DFT results

- GaAl3P4 (P-43m, no. 215), point defect Mn_Al, ordered alloy: HSE (remark: this method missed its lab check) highest thermodynamically stable charge state 1 e, lowest charge state that is stable -1 e